{"formula": "Sn2HfGe3Si2O16", "sg": "Pmm2", "xc": "PBEsol", "heat of formation [eV per atom]": -2.17}